Simulation summary

Crystal, Space group, Case, Method, Remark, Result
In3B2AlSb6, P2, "Ge(Sb) defect (next to 1 B), 1 of 12 replaced", PBEsol, doubtful, density of states within about 0.4 eV of the Fermi level 0.180 states/eV per atom
intermetallic HfAgGa2, P4/mmm, "Va(Ga)^× defect, 32-site supercell", PBE, -, density of states within about 0.4 eV of the Fermi level 0.421 states/eV per atom
tin phosphide SnP, P-3m1, "Pb(Sn) defect, 1 of 18 replaced", r²SCAN, -, density of states within about 0.4 eV of the Fermi level 0.165 states/eV per atom
silver cobalt aluminum oxide AgCoAlO3, Imm2, -, PBE+rVV10L, not the ground state, density of states within about 0.4 eV of the Fermi level 0.314 states/eV per atom; spin polarisation near the Fermi level -90.21 %; largest spin moment on one atom 2.504 μB
tantalum niobium nitride TaNbN2, Pmma, "Va(N)^× defect (next to 4 Nb and 2 Ta), 32-site supercell", PBEsol, -, density of states within about 0.4 eV of the Fermi level 0.280 states/eV per atom
intermetallic Pt3Zn3Al2, Pm, "Pt(Al)^× defect (13-fold site), 32-site supercell", r²SCAN, -, density of states within about 0.4 eV of the Fermi level 0.297 states/eV per atom
hafnium niobium carbide HfNb3C4, R-3m, -, PBEsol, -, density of states within about 0.4 eV of the Fermi level 0.321 states/eV per atom
Heusler Co2FeSi, -, -, r²SCAN, doubtful, density of states within about 0.4 eV of the Fermi level 0.261 states/eV per atom; spin polarisation near the Fermi level 8.37 %
Ca3VCAs2, P-6m2, -, PBE, -, density of states within about 0.4 eV of the Fermi level 0.588 states/eV per atom; spin polarisation near the Fermi level 24.00 %; largest spin moment on one atom 2.457 μB
molybdenum ruthenium nitride Mo7RuN8, P-3m1, "Nb(Mo) defect (site 3 of 4), doped with 14.3% niobium", rSCAN, -, density of states within about 0.4 eV of the Fermi level 0.463 states/eV per atom
tungsten molybdenum silicide W2MoSi6, Immm, "As(Si) defect (next to 1 Mo, 5 Si and 4 W), 1 of 18 replaced", AM05, -, density of states within about 0.4 eV of the Fermi level 0.169 states/eV per atom
TaNbCN, P3m1, "N(i)^× defect, 36-site supercell", PBE, -, density of states within about 0.4 eV of the Fermi level 0.391 states/eV per atom
tin germanide SnGe3, R3m, biaxially strained by +0.5% in the (0001) plane ({111} in cubic notation), LDA, -, density of states within about 0.4 eV of the Fermi level 0.089 states/eV per atom
intermetallic YFeNi2Pt2, Amm2, -, r²SCAN, -, density of states within about 0.4 eV of the Fermi level 0.757 states/eV per atom; spin polarisation near the Fermi level -42.91 %; largest spin moment on one atom 3.074 μB
intermetallic YTi2Ga4, I4/mmm, "Si(Ga) defect, 1 of 16 replaced", r²SCAN, -, density of states within about 0.4 eV of the Fermi level 0.705 states/eV per atom
Ru2RhNiAl4, R-3m, -, PBEsol, -, density of states within about 0.4 eV of the Fermi level 0.222 states/eV per atom